Simulation summary

PBEsol run on ordered ZrSiTe₀.₅Se₀.₅ [P4mm], +2% (110) biaxial strain (remark: without LO-TO splitting) finished: ω_max(Γ) = 330 1/cm